We ran ωB97M-V/SMD//B3LYP-D4 on the intermediate in the aqueous cleavage of the As-O bond of As(OH)2-OAs(OH)2 (a cluster model of the native oxide of a III-V compound of As) by OH⁻ (3 further explicit waters, etchant at 1 mol/L, associative path; at this point: adduct) and found that its As-O Wiberg bond order (bond to the leaving group) is 0.48, its intrinsic atomic orbital charge on the central As is 1.30 e and its intrinsic atomic orbital charge on the leaving O is -0.93 e. When the intermediate in the aqueous cleavage of the As-O bond of As(OH)2-OAs(OH)2 (a cluster model of the native oxide of a III-V compound of As) by F⁻ (3 further explicit waters, etchant at 1 mol/L, associative path; at this point: adduct) is calculated with ωB97M-V/SMD//B3LYP-D4, the As-O Wiberg bond order (bond to the leaving group) is 0.65, the intrinsic atomic orbital charge on the central As is 1.33 e, the intrinsic atomic orbital charge on the leaving O is -0.90 e and the As-F Wiberg bond order (new bond) is 0.20.